First-principles data

r2SCAN+rVV10 with HSE06 band edges gives 1L-MoSeS/1L-BiTeCl a conduction band offset (MoSeS relative to BiTeCl) of 1.448 eV.

r2SCAN with HSE06 band edges gives Nb incorporated on the Zr sublattice in MgZrN₂ [R3̄m] (in the growth that favours it most) a formation energy ΔE_f with the Fermi level at the center of the bandgap of -0.46 eV.

r2SCAN meta-GGA gives Ti5Ru4Ir [P4/mmm] a V_zz at the Ir nucleus of -12.1 ×10²¹ V/m², an Ir quadrupolar asymmetry parameter η_Q of 0.00, a magnitude of the Ir quadrupole coupling constant of 239 MHz and a frequency of the uppermost Ir NQR line of 120 MHz.

evGW0 predicts that KV₂O₄(IO₃)₃ [Ima2] (on the r2SCAN structure) has a calculated band gap E_g of 3.5 eV.